First-principles data

formula, system, method, remark, result
reaction Al(N(CH3)2)I* → AlI* + N(CH3)2* on Al/Cu-terminated η2-CuAl(001) (axes b < c < a), -, rev-vdW-DF2, this method puts whole depositions too far uphill, "energy change of the surface reaction, each species adsorbed on its own 0.50 eV"
"Si0.5Ge0.5(100)-(2×1), with one F on each dimer atom", "etch step F(g) → F (on the site's own Si), with the surface's Si-Si parted (the first reaction of F• near the Si-Ge dimer bond of (*GeF)(*Si)2SiF), at a site where one Si atom starts bonded to F at 1.59, Si at 2.35, Si at 2.36, Ge at 2.47 Å, 1.22 nm² cell", rev-vdW-DF2//r2SCAN+rVV10, not checked against measurements; its electronic state is in doubt; one random arrangement of the alloy, E(product) − E(separated reactants) -3.78 eV
amorphous SiOCN network in which 11% of the atoms are hydrogen (simulation cell Si40O40N18C10H14), "reaction Si-O + H2S → Si-SH + H-O of one molecule with one Si-O bond, Si–O scission at a site chosen as representative, 1.66 Å bond, target Si bound to 2 O, 1 N and 1 C, leaving-group O shared by 2 Si with a bridging angle of 120°", r2SCAN on r2SCAN+rVV10 geometries, the same calculation in r2SCAN+rVV10 missed its lab check on reaction energies; the glass is a bond-switching model; the attacked bond doesn't fully break, reaction energy relative to the gas-phase molecule and the pristine glass (negative = exothermic) 2.72 eV
the reaction CH3OH* → CH3O* + H* on Mo(110) precovered with 1.8 CH2CHCHCH2 per nm², 1.12 nm² cell, r2SCAN+rVV10//rev-vdW-DF2, not checked against measurements; the layer has a lower arrangement that the search missed, "energy change of the surface reaction, each species adsorbed on its own -1.82 eV"
"θ-TaN(0001), with a full layer of NH in the places of the next N", "reaction N-H* + MoO2Cl2 → N-MoO2Cl* + HCl (first ligand exchange), 0.89 nm² slab cell", rev-vdW-DF2//r2SCAN+rVV10, not checked against measurements; its electronic state is in doubt, "overall reaction energy, from separated reactants to separated products -0.78 eV"
reaction Zr(N(CH3)2)2* → Zr(CH3NCH2)(N(CH3)2)* + H* on Al-terminated D023-ZrAl3(110), -, r2SCAN+rVV10//rev-vdW-DF2, this method puts whole depositions too far uphill, "energy change of the surface reaction, each species adsorbed on its own 0.00 eV"
reaction Cu(acac)2* + H* → Cu(acac)* + Hacac* on Al-terminated θ-CuAl2(001), "Hacac: acetylacetone (enol), acac: acetylacetonate", RPBE//rev-vdW-DF2, this method puts whole depositions too far uphill; the surface itself rearranges, "energy change of the surface reaction, each species adsorbed on its own -0.62 eV"
surface decomposition of CH3N(CH3)CH2CH2N* to CH3N(CH2)CH2CH2N* + H* on the Al termination of Ni2Al3(10-11), -, r2SCAN+rVV10//rev-vdW-DF2, not checked against measurements, "energy change of the surface reaction, each species adsorbed on its own -0.67 eV"